A nearest-neighbor Ba_Hf–V_O pair in monoclinic hafnia (3-fold Hf-coordinated O site, mean distance 2.08 Å, total magnetic moment 0 μB for q = -2 and 1 μB for q = -3) was studied in DD-r²SCAN (remark: a lower electronic state was found; the host also self-traps holes; such values missed their lab check), where its vertical emission energy if radiative (hole capture at charge -3) equals 5.22 eV.